Within CHGNet 0.3.0 (machine-learned potential), Fe₃Mo in P6₃/mmc is found to have a cell volume per atom of 11.8 Å³/atom.
A neutral cadmium vacancy (VCd) (site 5 of 6) in Cd₆S₃SeTe₂ in P3m1 (36-site supercell) was studied in DFT-PBE (remark: doubtful: the moment doesn't fit the electron count, so bands are partly filled on this k-mesh), where its total spin magnetic moment of the cell equals 0.667 Bohr magnetons and its largest atomic spin magnetic moment equals 0.069 Bohr magnetons.